Calculated properties

r2SCAN-D4//ωB97X-D3(BJ) run on gas-phase protolysis Al(N(CH3)2)3 + HCl → Al(N(CH3)2)2Cl + HN(CH3)2 finished: reaction enthalpy at 298 K = -82.5 kJ/mol
rev-vdW-DF2 run on gaseous Ti(C13H14Si)(NMe2)2 (C13H14Si has SMILES c1c[cH-]c([Si]2(c3cc[cH-]c3)CCC2)c1), from the crystal with space group P-1, 2 formula units per primitive cell, hypothetical packing copied from the Zr analogue finished: dipole moment = 0.52 D, mean Ti-N bond length = 1.982 Å, mean Ti-C bond length = 2.484 Å
r2SCAN+rVV10//PBE0-D3(BJ) run on gas-phase reaction cyclo[C(CH(CH3)2)CH2CH2C(CH3)CHCH] → cyclo[C(CH(CH3)2)CHCH2C(CH3)CHCH] + H (remark: not checked against measurements) finished: reaction enthalpy at 298 K = 289.7 kJ/mol
ωB97X-D3(BJ) run on gaseous MoCpF2, name: (cyclopentadienyl)difluoromolybdenum (remark: a ground state's spin is unsure) finished: Hirshfeld charge on the Mo atom = 0.64 e, Hirshfeld charge on the cyclopentadienyl ligand = 0.03 e, Hirshfeld charge on each F atom = -0.33 e, Hirshfeld spin population on the Mo atom = 2.53, Hirshfeld spin population on the cyclopentadienyl ligand = 0.22, Hirshfeld spin population on each F atom = 0.13
DFT (r2SCAN) run on zinc blende GaN with Yb on 4.17% of the cation sites, stress-free, one quasi-random Ga46Yb2N48 cell (remark: not checked against measurements) finished: lattice constant a = 4.526 Å
PBEsol + Boltzmann transport with a constant relaxation time run on cubic Rh3YC (Pm-3m, no. 221), relaxed using the r2SCAN functional (remark: the same calculation in r2SCAN missed its lab check on Hall coefficients for a constant mean free path; the mean Hall coefficient's sign depends on the scattering that is assumed) finished: ordinary weak-field Hall coefficient at 295 K (negative if electron-like) = 43.4 ×10⁻¹⁰ m³/C
hybrid DFT (HSE06) run on baddeleyite-type HfO2, Sn_Hf center, global-minimum configuration found for each charge state (remark: not checked against measurements) finished: transition level above the valence band top at a hydrostatic volume change of -1.5% (0/-2) = 4.690 eV, transition level above the valence band top at a hydrostatic volume change of +1.5% (0/-2) = 4.397 eV, transition level above the valence band top at +2% biaxial strain in the (001) plane (0/-2) = 4.227 eV, transition level above the valence band top at -1% strain under uniaxial stress along [100] (0/-2) = 4.620 eV, transition level above the valence band top at +1% strain under uniaxial stress along [100] (0/-2) = 4.453 eV
r2SCAN with a full core hole run on amorphous In-Ga-Zn oxide (In:Ga:Zn = 1:3:2), O atom (neighbours Ga at 1.90 Å (which has 3 O), Ga at 1.91 Å (4 O), Zn at 2.17 Å (5 O), In at 2.19 Å (5 O); 2.96 Å from the defect) at an O vacancy (charge 0; the missing O was bonded to 1 In and 2 Ga; nearest metals Ga at 1.5 Å, Ga at 1.6 Å, In at 2.7 Å, Zn at 3.3 Å and In at 3.5 Å), 1 eV broadening, energy scale calibrated to ZnO's measured peak (remark: such values missed their lab check; a learned potential made the glass) finished: onset of the O K-edge absorption (where the cross-section reaches 0.25 Mb) = 532.52 eV, centroid of the O K-edge absorption (over 528 to 548 eV) = 538.75 eV, peak energy of the O K-edge absorption (1st of 3 peaks) = 534.9 eV, peak energy of the O K-edge absorption (2nd of 3 peaks) = 537.6 eV, peak energy of the O K-edge absorption (3rd of 3 peaks) = 545.6 eV
detailed balance with unit sticking on r2SCAN+rVV10//rev-vdW-DF2 run on Al-terminated Al3Ta(110) slab carrying adsorbed Al(N(CH3)2)Br2 (remark: the same calculation in rev-vdW-DF2 missed its lab check on binding energies) finished: log10 of the desorption rate constant in s⁻¹ (200 °C) = -12.5, log10 of the desorption rate constant in s⁻¹ (300 °C) = -7.1, log10 of the desorption rate constant in s⁻¹ (400 °C) = -3.4
r2SCAN+rVV10 run on a free-standing (011) film of 8 cation layers cut from polar orthorhombic (Pca21) Hf0.5Zr0.5O2, polar axis c, Hf and Zr in alternate planes, with 4 H2O taken up on each face and 1 × (H⁺ taken off on the positive face and H⁺ added on the negative face) per 37 Å² cell (remark: not checked against measurements; some molecules are loosely bound and turn easily; sensitive to the arrangement of H; the k-mesh can miss a band edge) finished: electron affinity (from the bulk band edge, polarization's positive face) = 2.53 eV, electron affinity (from the bulk band edge, polarization's negative face) = 1.27 eV
r2SCAN+rVV10 run on MnCl2 (10-14), top Mn atom (originally bonded to 5 Cl) carrying 1 CO, surface unit cell of 1.58 nm² finished: Bader charge of the Mn atom = 1.43 e, total Bader charge of the ligands = 0.01 e, outward displacement of the Mn atom = 0.17 Å, length of the Mn atom's shortest bond to the surface = 2.44 Å, number of the Mn atom's remaining bonds to the surface = 5
RPBE//rev-vdW-DF2 run on CH3CH adsorbed on Al-terminated Al3Ti(110) (remark: the same calculation in rev-vdW-DF2 missed its lab check) finished: formation energy (against CH4(g) and H2(g)) = 2.25 eV
ωB97M-V without VV10//ωB97X-D3(BJ) run on gaseous Ir(acac)(CO)2, name: (acetylacetonato)dicarbonyliridium finished: dipole moment = 4.28 D
r2SCAN ΔSCF on r2SCAN+rVV10 geometries run on bare CoSi2(111) slab whose topmost trilayer is Si–Co–Si, C atom (bonded to O and Mo, and to Co of the surface) of intact adsorbed Mo(CO)6, coverage 0.91 × 10¹⁴ cm⁻² (remark: not checked against measurements; at best metastable, as a reacted form is lower) finished: core-level C 1s binding-energy shift (relative to C bonded to O and Mo in gaseous hexacarbonylmolybdenum, after adding the adsorbate-free surface's work function) = -3.01 eV, initial-state part of the C 1s shift (relative to C bonded to O and Mo in gaseous hexacarbonylmolybdenum, after adding the adsorbate-free surface's work function) = 0.72 eV, final-state (screening) part of the C 1s shift (relative to C bonded to O and Mo in gaseous hexacarbonylmolybdenum, after adding the adsorbate-free surface's work function) = -3.73 eV
ωB97M-V//ωB97X-D3(BJ) run on gas-phase dissociative electron attachment e⁻ + AsH2(SiMe3) → AsH2⁻ + SiMe3 (remark: not checked against measurements) finished: thermochemical threshold energy at 0 K = 1.80 eV
transition-state theory with Eckart tunneling on PBE0-D3(BJ)//ωB97X-D3(BJ) run on the gas-phase silylation InCl3 + SiHCl3 → In(SiCl3)Cl2 + HCl (remark: not checked against measurements) finished: log10 of the rate constant in cm³ molecule⁻¹ s⁻¹ (100 °C, high-pressure limit) = -32.1, log10 of the rate constant in cm³ molecule⁻¹ s⁻¹ (200 °C, high-pressure limit) = -28.4, log10 of the rate constant in cm³ molecule⁻¹ s⁻¹ (300 °C, high-pressure limit) = -26.0, log10 of the rate constant in cm³ molecule⁻¹ s⁻¹ (400 °C, high-pressure limit) = -24.3
r2SCAN+rVV10//rev-vdW-DF2 run on reaction Rh(CH2CHCH2)3(g) + 1/2 [Al(N(CH3)2)3]2(g) → RhAl(s) + 3 CH3CHCH2(g) + 3 HCN(g) + 3 CH4(g) (remark: this method missed its lab check, putting depositions too far uphill) finished: electronic reaction energy = 1.79 eV, reaction free energy with each gas at 1 bar (200 °C) = -4.60 eV, reaction free energy with each gas at 1 bar (300 °C) = -5.81 eV, reaction free energy with each gas at 1 bar (400 °C) = -7.00 eV
RPBE//rev-vdW-DF2 run on orthorhombic NiSi (Pnma, no. 62), (001) slab, outer planes as cut: Si/Si/Ni/Ni at depths of 0.0/0.9/1.5/2.2 Å, axes: 5.2 × 3.4 × 5.6 Å (remark: not checked against measurements) finished: surface energy (at mid-range chemical potentials) = 1.70 J/m²
DFT (PBEsol) run on 3-atom Al cluster on Ru(0001), with a full layer of H in fcc hollows, unreacted with the surface (remark: the same calculation in r2SCAN+rVV10 missed its lab check; rests on an intact structure that is metastable against reacting with the surface; the heaped form may be barely stable, or a saddle) finished: energy of the heaped or upright form less the flat-lying form = 1.32 eV
DFT (r2SCAN) run on bixbyite In2O3 (Ia-3), F on O's site next to interstitial F, charge 0 finished: Bader charge of In (one atom 1.8 Å from the defect's centre) = 2.00 e, Bader charge of In (one atom 2.3 Å from the defect's centre) = 1.97 e, Bader charge of O (mean over 2 atoms 2.6 Å from the defect's centre) = -1.28 e, Bader charge of In (one atom 2.7 Å from the defect's centre) = 1.95 e, Bader charge of O (one atom 2.8 Å from the defect's centre) = -1.28 e, Bader charge of In (one atom 3.0 Å from the defect's centre) = 1.96 e
r2SCAN+rVV10 run on amorphous SiO2 with 4.1 OH per nm², reaction [C2H3O2]* + MoF6 → F* + [C2H3O2]MoF5 at a full inhibitor layer of acetic acid (bound by AcOH + OH* → C2H3O2* + H2O; 3.4 per nm²), 1.45 nm² cell (remark: an unconfirmed saddle; one patch of a glass that a learned potential made; the slab has a lower form) finished: reacting Mo-O distance at the transition state = 2.08 Å, reacting F-Si distance at the transition state = 1.73 Å, reacting Mo-F distance at the transition state = 2.18 Å, reacting O-Si distance at the transition state = 2.10 Å
HSE06 on r2SCAN geometries run on amorphous In-Ga oxide (In:Ga = 1:5), O atom (bonded to 3 Ga at 1.85 to 1.98 Å) (the higher in coupling of 2 such), defect-free, quenched sample 1 (remark: such values missed their lab check; a learned potential made the glass) finished: quadrupole coupling C_Q of ¹⁷O = 6.03 MHz
HSE06 ΔSCF on r2SCAN geometries run on amorphous In-Ga-Zn oxide (In:Ga:Zn = 2:2:1), O atom (of those within 4 Å) whose 1s level changes most at interstitial H (charge -1) (remark: not checked against measurements; a learned potential made the glass; without the cell's charged background, about 0.2 eV higher per unit of positive charge; some sites aren't minima in HSE06; some sites include a lasting rearrangement of the glass; most sites probably have a lower form) finished: core-level O 1s binding-energy shift (relative to its element's mean in the defect-free film, mean over 32 sites) = -0.39 eV, core-level O 1s binding-energy shift (relative to its element's mean in the defect-free film, lowest of 32 sites) = -1.01 eV, core-level O 1s binding-energy shift (relative to its element's mean in the defect-free film, highest of 32 sites) = 0.83 eV, core-level O 1s binding-energy shift (relative to its element's mean in the defect-free film, mean over the 3 sites where it's bonded to 2 In and 1 Ga) = -0.59 eV, core-level O 1s binding-energy shift (relative to its element's mean in the defect-free film, mean over the 3 sites where it's bonded to 3 In) = -0.60 eV, core-level O 1s binding-energy shift (relative to its element's mean in the defect-free film, mean over the 3 sites where it's bonded to 3 In and 1 Ga) = -0.22 eV
HSE06 on r2SCAN geometries run on amorphous multicomponent oxide with In, Ga and Zn cations in a mole ratio of 2:1:2, Zn atom (bonded to 4 O; 3.64 Å from the defect) at interstitial H (charge +1; as a hydroxyl; nearest metals Ga at 2.4 Å, In at 2.4 Å, In at 2.7 Å, Zn at 2.8 Å and Zn at 3.0 Å) (remark: such values missed their lab check; a learned potential made the glass) finished: quadrupole coupling C_Q of ⁶⁷Zn = -19.5 MHz